Calculated properties

Si–Co pair (neutral atoms, isolated), different orbitals for different spins, lowest state found by scalar-relativistic Hartree-Fock (remark: unlike r2SCAN's) -> net number of unpaired spins (0.9 Å apart) 3, net number of unpaired spins (1.1 Å apart) 3, net number of unpaired spins (1.2 Å apart) 3, net number of unpaired spins (1.3 Å apart) 3, net number of unpaired spins (1.4 Å apart) 3, net number of unpaired spins (1.5 Å apart) 3
regular Al-O bond near the interface of Al2O3 on Al0.25Ga0.75N(0001), 1.6 Å into the amorphous Al2O3 from interface 1, the Ga face, (0001), of Al0.25Ga0.75N against Al2O3, total charge 0, reaction: Al-O + H2 → Al-H + H-O by r²SCAN (remark: one path at one site in one model; the end is hardly a minimum; not checked against measurements) -> energy of the final state relative to the neutral site alone and H2 in the gas 2.12 eV
bare W(110) surface, ordered monolayer of the thiol C12H26S (R-SH → RS* + ½ H2, R = dodecyl), grafting density 3.54 molecules/nm², 1 per simulation cell by r2SCAN+rVV10 on rev-vdW-DF2 geometries (remark: this kind of calculation missed its lab check; such changes were mostly too negative) -> change in work function on coating -1.88 eV
rhodium (Rh) (Fm-3m, cubic), freestanding nanowire (growth direction [111], diameter 0.43 nm), 7-atom repeat unit, axial transport at 300 K by PBEsol on rescaled r2SCAN geometries (remark: not checked against measurements; functionals differ widely on its moments; a lower magnetic state may have been missed) -> ballistic conductance 1.09 G₀, ballistic conductance per cross-sectional area 0.585 ×10¹⁵ S/m², ratio to the bulk's ballistic conductance per area 0.263, ratio to the bulk's conductivity (at the same constant relaxation time) 0.122, share of the ballistic conductance in the majority spin channel 5.0 %